DFT results

fluorinated α-Al2O3(0001), with 15.3 bridging F per nm², then modified (O replaced by 2 F: 0.7 per nm²), recoil ejection of AlF from the surface, outward-normal kick to the whole AlF group incl. shared ligands, 2 Al-O, 3 Al-F and 1 F-Al bonds to the surface, Al 3.50 Å below the highest atom, 1.37 nm² cell, 0 K by HSE06 on r2SCAN geometries (remark: not checked against measurements) -> ΔE for removal of neutral AlF to infinity (all atoms frozen) 14.79 eV
Br-modified Si(100) (1.7 Br atoms/nm² added to the clean p(2×2) buckled-dimer surface), recoil ejection of SiBr from the surface, 1.18 nm² cell, 0 K, initial velocity along the outward normal given to the whole SiBr unit, which is anchored by 3 Si-Si bonds and whose Si sits 2.08 Å below the top atom by r2SCAN (remark: this method missed its lab check on differences between elements' cohesive energies) -> ΔE for removal of neutral SiBr to infinity (all atoms frozen) 6.00 eV